Simulation summary

According to MACE-MPA-0+D3(BJ) (machine-learned potential), GaInS2 [R3m] (on the lattice of InGaSe2) has a bulk elastic modulus of 17 GPa.